Calculated properties

crystal, symmetry, theory, maximum altermagnetic splitting ΔE_max [eV], mean altermagnetic band splitting [eV], energy by which the lowest altermagnetic ordering is favored over its best non-AM competitor [meV per magnetic atom]
Fe2TiO5, Cc, r²SCAN+U, 0.21, 0.055, 31.5